First-principles data

short-circuited metal-ferroelectric-metal capacitor of P4mm PbTiO₃(001) with SrO-terminated SrIrO₃(001) as the metal, single-domain TiO₂-terminated slab, 17 cation layers thick, cubic perovskite SrIrO₃ constrained to the slab's in-plane lattice, abrupt contacts by r²SCAN+rVV10 (remark: the same calculation in HSE06 missed its lab check; carriers spilled into the film in r2SCAN+rVV10, so barriers and fields reflect a pinned band edge, not the interface) => φBn at the interface where P points from the electrode into the film 1.42 eV, electron barrier Φe at the interface with positive bound polarization charge -0.08 eV, EF − EV at the interface that the polarisation points away from 0.53 eV, depth of the valence-band maximum below the electrode Fermi level (P toward the interface) 2.03 eV
cleavage of iodine from surface-bound SiBr₂I₂, with SiBr₂I and I both staying adsorbed, on C54-TiSi₂(111) terminated by silicon by harmonic transition-state theory on optB88-vdW//rev-vdW-DF2 (remark: the same calculation in rev-vdW-DF2 missed its lab check on barriers) => log10 of the forward rate constant in s⁻¹ at 200 °C 11.8, log10 of the forward rate constant in s⁻¹ at 300 °C 12.0, log10 of the forward rate constant in s⁻¹ at 400 °C 12.2, log10(k_rev/s⁻¹) at 300 °C, per site at unit coverages 1.3, log10 of the reactive sticking coefficient at 300 °C -0.1
N1 Ta2 (P3̄1m, #162), copper diffusing interstitially by RPBE on r²SCAN geometries (remark: not checked against measurements) => migration barrier within the (001) plane 1.73 eV, 3D migration barrier 2.98 eV, highest saddle-point energy along the Cu diffusion path relative to bulk Cu 6.12 eV
unsupported (111) nanosheet comprising 5 cationic layers of orthorhombic Pca21-HfO₂, 1×2 slab, polar c axis, 3 added F⁻ at the positive face and as many F on O sites at the negative face per 90 Å² cell by r²SCAN+rVV10 (remark: not checked against measurements; the k-mesh can miss a band edge) => χ (bulk CBM, P⁺ surface) 2.38 eV, Eea relative to the bulk conduction-band edge (negatively polarised face) 1.66 eV